Calculated properties

Within r²SCAN, YRh2Ga2 (I4/mmm) is found to have a zz component of the Y electric-field-gradient tensor in its principal axis system of -7.42 ×10²¹ V/m², an electric field gradient asymmetry η at the yttrium nucleus of 0.00, a zz component of the Rh electric-field-gradient tensor in its principal axis system of 3.27 ×10²¹ V/m², an electric field gradient asymmetry η at the rhodium nucleus of 0.00, a zz component of the Ga electric-field-gradient tensor in its principal axis system of 1.90 ×10²¹ V/m² and an electric field gradient asymmetry η at the gallium nucleus of 0.00.

Within r²SCAN, RuMn$_3$Ta$_2$ (P6$_3$/mmc, no. 194) is found to have a zz component of the Ta electric-field-gradient tensor in its principal axis system of -1.66 ×10²¹ V/m², an electric field gradient asymmetry η at the tantalum nucleus of 0.74, a Ta NQCC (absolute value) of 127 MHz, a highest nuclear quadrupole resonance frequency of tantalum of 25.7 MHz, a zz component of the Mn electric-field-gradient tensor in its principal axis system of -1.32 ×10²¹ V/m² and an electric field gradient asymmetry η at the manganese nucleus of 0.55.

Cs2MnBr5 (P4/mmm) was studied in r2SCAN+U+rVV10, where its zz component of the Cs electric-field-gradient tensor in its principal axis system equals 7.05 ×10²¹ V/m², its electric field gradient asymmetry η at the cesium nucleus equals 0.00, its Cs NQCC (absolute value) equals 0.585 MHz, its highest nuclear quadrupole resonance frequency of cesium equals 0.125 MHz, its zz component of the Mn electric-field-gradient tensor in its principal axis system equals -1.39 ×10²¹ V/m² and its electric field gradient asymmetry η at the manganese nucleus equals 0.00.

Within r²SCAN, Pd$_2$Te$_2$Se (P2$_1$/m, no. 11) is found to have a zz component of the Se electric-field-gradient tensor in its principal axis system of 4.63 ×10²¹ V/m² and an electric field gradient asymmetry η at the selenium nucleus of 0.95.

rhombohedral BiI3 (R-3) was studied in r2SCAN+rVV10, where its zz component of the Bi electric-field-gradient tensor in its principal axis system equals 0.94 ×10²¹ V/m², its electric field gradient asymmetry η at the bismuth nucleus equals 0.00, its Bi NQCC (absolute value) equals 9.54 MHz, its highest nuclear quadrupole resonance frequency of bismuth equals 1.59 MHz, its zz component of the I electric-field-gradient tensor in its principal axis system equals -41.2 ×10²¹ V/m² and its electric field gradient asymmetry η at the iodine nucleus equals 0.07.

Within r2SCAN+rVV10, TcTlRb$_2$I$_8$ (P2/m, no. 10) is found to have a zz component of the Rb electric-field-gradient tensor in its principal axis system of -4.19 ×10²¹ V/m², an electric field gradient asymmetry η at the rubidium nucleus of 0.17, a Rb NQCC (absolute value) of 13.5 MHz, a highest nuclear quadrupole resonance frequency of rubidium of 6.79 MHz, a zz component of the Tl electric-field-gradient tensor in its principal axis system of 12.5 ×10²¹ V/m² and an electric field gradient asymmetry η at the thallium nucleus of 0.53.

ZrPdF$_6$ (R-3, no. 148) was studied in r²SCAN, where its zz component of the Zr electric-field-gradient tensor in its principal axis system equals -1.25 ×10²¹ V/m², its electric field gradient asymmetry η at the zirconium nucleus equals 0.05, its Zr NQCC (absolute value) equals 5.31 MHz, its highest nuclear quadrupole resonance frequency of zirconium equals 1.59 MHz, its zz component of the F electric-field-gradient tensor in its principal axis system equals 8.13 ×10²¹ V/m² and its electric field gradient asymmetry η at the fluorine nucleus equals 0.17.

Within r²SCAN, CrFeSi2 (P21) is found to have a zz component of the Cr electric-field-gradient tensor in its principal axis system of 2.01 ×10²¹ V/m², an electric field gradient asymmetry η at the chromium nucleus of 0.88, a Cr NQCC (absolute value) of 7.28 MHz, a highest nuclear quadrupole resonance frequency of chromium of 4.08 MHz, a zz component of the Fe electric-field-gradient tensor in its principal axis system of 1.84 ×10²¹ V/m² and an electric field gradient asymmetry η at the iron nucleus of 0.13.